DFT results

ZrPdSi (zirconium palladium silicide) (space group #62), Ti incorporated on the Zr sublattice (Ti<sub>Zr</sub>), sublattice concentration 1/8 by DFT-PBEsol => computed occupied-unoccupied gap 0.000 eV
Sc-Fe-In compound Sc<sub>2</sub>FeIn (space group #123), (110) surface, 6.7 Å thin film by DFT-PBEsol => density of electronic states g(E) within roughly 0.2 eV on either side of the Fermi level 1.346 states/eV per atom, DOS spin polarization near E<sub>F</sub> -30.41 %, maximum site-projected spin moment 1.694 μ_B
1T-ZrTe2 (space group P-3m1), Ti substituting for Zr, 1 in 9 by rev-vdW-DF2 => energy of substitution 0.65 eV
MoAl4 (space group Cm), Sn substituting for Al (site 6 of 7), 1 in 24 by MACE-MPA-0 (machine-learned potential) => energy of substitution 0.99 eV